We ran PBE on a thin film exposing the (101̄0) face of palladium ditelluride (around 11 Å in thickness) and found that its lattice parameter a is 4.103 Å, its unit-cell edge length b is 5.214 Å, its average distance from each atom to its closest neighbor is 2.675 Å and its z_max − z_min of the atomic positions is 9.271 Å. When Cs2SnI3Cl3 in Fmm2 is calculated with PET-OMat-S (machine-learned potential), the highest zone-center phonon frequency of the computed cell is 259.5 1/cm and the ΔH_mix relative to Cs₂SnI₆ (Fm3̄m) and Cs₂SnCl₆ (Fm3̄m) is 19.00 meV atom⁻¹. When Cl substituting for O (next to 2 Re) in WReO6 in P4/mmm (1 in 24) is calculated with PBE (remark: doubtful), the substitutional energy is 2.10 eV. When a (101̄0)-oriented surface of wurtzite aluminum nitride (5.4-Å-thick slab) is calculated with MACE-MPA-0 (machine-learned potential), the specific surface energy is 1.91 J/m^2. When an atomically thin sheet of monoclinic ordered Sn₀.₂₅Ge₀.₇₅S₀.₃₇₅Se₀.₆₂₅ in Pm (1-layer slab) is calculated with LDA, the formation energy is -0.24 eV/atom. In experiments on FeAs2 (Pnnm), the band gap is 0.2 eV (marcasite/loellingite type, 300 to 550 K, thermal gap, from slope Eg/2kT, resistivity vs temperature). We ran LDA on orthorhombic iron diarsenide in Pnnm and found that its calculated largest spacing between adjacent energy levels near the Fermi level is 0.214 eV and its calculated electronic gap between occupied and empty levels is 0.214 eV. When a (101̄0)-oriented surface of NiAs-type IrSn (6.9-Å-thick slab) is calculated with PBE (remark: doubtful: it includes the strain energy of another functional's geometry), the specific surface energy is 1.12 J/m^2. When an atomically thin sheet of orthorhombic BiSbS₂I₂ in Pmn2₁ (2 monolayers) is calculated with PBE+D4, the ionization potential (IP) is 5.54 eV. We ran optB86b-vdW on rhombohedral V₆BiSb₃ in R3m (remark: doubtful: it includes the strain energy of another functional's geometry) and found that its ΔH_mix relative to V₃Sb₂ (R3̄m) and V₃Bi₂ (R3̄m) is 13.76 meV atom⁻¹. When cubic silver(I) oxide in Pn3̄m is calculated with LDA, the C11 is 103.9 GPa, the C12 is 102.7 GPa and the C44 is -4.06 GPa. When substitutional oxygen on the nitrogen site (next to 3 Hf and 3 Nb) in trigonal HfNbCrN₃ in P3m1 (on 1 of 12 sublattice sites) is calculated with PBEsol (remark: doubtful: the cells may differ in a second way, such as a distortion that only some of them made, so their differences needn't come from the stated change), the average DOS within approximately ±0.4 eV of the Fermi level is 0.372 states/eV per atom, the DOS spin polarization near EF is -4.73 %, the cell spin magnetic moment is 8.81 μB and the largest local spin magnetic moment μ_spin is 2.384 μB. When an atomically thin sheet of trigonal ZrSeTe in P3m1 (4 monolayers) is calculated with optB88-vdW, the average DOS within approximately ±0.2 eV of the Fermi level is 0.242 states/eV per atom.